Calculations on Hf3CoBi in P2_1/m, No. 11 with r²SCAN yield a permittivity at 633 nm (ε1) of 4.9 and a permittivity at 633 nm (ε2) of 20. Calculations on Fe2NiCu in P4mm, No. 99 with r²SCAN yield a permittivity at 633 nm (ε1) of -10 and a permittivity at 633 nm (ε2) of 21. With r²SCAN, we obtain for ScTiTa2C4 in P2/m a permittivity at 633 nm (ε1) of 10 and a permittivity at 633 nm (ε2) of 12. With r2SCAN+rVV10, we obtain for Ag5PTe2Se4 in Amm2, No. 38 a permittivity at 633 nm (ε1) of 10 and a permittivity at 633 nm (ε2) of 9.3.